Computed values

When high-temperature tetragonal niobium oxyphosphate (-0.8% (100) biaxial strain) is calculated with DFT (PBEsol), the calculated min. direct gap is 3.606 eV.

We ran PBEsol+SOC on francium cesium bromide (FrCs3Br4) in No. 65 and found that its calculated min. direct gap is 3.868 eV.

We ran HSE06 hybrid DFT on indium nitride in No. 160 and found that its calculated min. direct gap is 0.549 eV. In the lab, InN (wurtzite, P63mc) shows a band gap of 0.7 eV (298 K, approximate).

We ran r2SCANh on ordered CsNa1.5Li0.5As0.5P0.5 in No. 6 and found that its calculated min. direct gap is 1.196 eV.

When sodium yttrium ruthenium hydride (NaYRuH6) in No. 216 (ε_biax = -2.4% in the (111) plane, all other strains zero) is calculated with B3LYP, the calculated min. direct gap is 4.478 eV.

We ran DD-r2SCANH on potassium yttrium selenide (KYSe2) in No. 164 and found that its calculated min. direct gap is 4.197 eV.

We ran HSE06 hybrid DFT on B4PAsSb2 in No. 38 (-0.75% (010) biaxial strain) and found that its calculated min. direct gap is 1.258 eV.

When ordered InSe0.75S0.25 in No. 160 is calculated with r2SCAN+D3(BJ), the calculated min. direct gap is 0.913 eV.